{"formula": "NH2/NH-terminated β-Si3N4(0001) with 6.0 NH2 nm⁻² and 6.0 NH nm⁻²", "case": "surface N atom (bonded to 2 H and 2 Si; donating 2 H bonds to N; 1.4 Å below the adsorbate-free surface's top heavy atom) beside intact adsorbed TiI4, adsorbate coverage of 0.67 per nm²", "xc": "HSE06 ΔSCF on r2SCAN+rVV10 geometries", "remark": "its lab check passed, but had no case like this; a bond of the surface opens", "binding energy E_b of the nitrogen 1s level with respect to the vacuum level of the surface without adsorbates (calibrated to one measured line) [eV]": 403.12, "ΔBE(N 1s) vs. the substrate peak [eV]": 2.69}
{"formula": "Cl/Si(100)-(2×1) (1 ML, one Cl per dimer atom)", "case": "N atom (in C8H24N4Zr; bonded to 2 C and Zr; one of 3 alike) of reacted Zr(NMe2)4 (split into C6H18ClN3Zr (with Cl from the slab, with no bond to the surface) and C2H6N (on Si)), adsorbate coverage of 0.85 per nm²", "xc": "PBEsol ΔSCF on r2SCAN+rVV10 geometries", "remark": "its lab check passed, but had no case like this; other products may be lower", "binding energy E_b of the nitrogen 1s level with respect to the vacuum level of the surface without adsorbates (calibrated to one measured line) [eV]": 403.13}
{"formula": "clean GaAs(110) surface", "case": "N atom (in C6H18HfN3; bonded to 2 C and Hf; one of 2 alike) of the adsorbed product of the step Hf(NMe2)4 → Hf(NMe2)3* + NMe2*, adsorbate coverage of 0.74 per nm²", "xc": "r2SCAN ΔSCF on r2SCAN+rVV10 geometries", "remark": "its lab check passed, but had no case like this; the product may have lower forms", "binding energy E_b of the nitrogen 1s level with respect to the vacuum level of the surface without adsorbates (calibrated to one measured line) [eV]": 403.20}
{"formula": "clean AlN(10-10) surface", "case": "N atom (bonded to 3 H, and to Al of the surface; donating an H bond to N) of intact adsorbed NH3, adsorbate coverage of 1.08 per nm²", "xc": "r2SCAN ΔSCF on r2SCAN+rVV10 geometries", "remark": "its lab check passed, but had no case like this", "binding energy E_b of the nitrogen 1s level with respect to the vacuum level of the surface without adsorbates (calibrated to one measured line) [eV]": 405.73, "ΔBE(N 1s) vs. the substrate peak [eV]": 4.62, "initial-state component of the N 1s binding energy shift with respect to the substrate line [eV]": 3.02, "final-state term of ΔE_B(N 1s) relative to the substrate peak [eV]": 1.60}